* reaction Ir(Cp)* + O* → Ir(cyclo[CCHCHCHCH])* + OH* on Ir(211): harmonic transition-state theory on r²SCAN+rVV10//rev-vdW-DF2 (remark: the same calculation in rev-vdW-DF2 missed its lab check on barriers; an adsorbate's ring lies on the surface, and has nearly left its metal) log10 kb (s⁻¹ per site, unit coverages) at 300 °C 3.8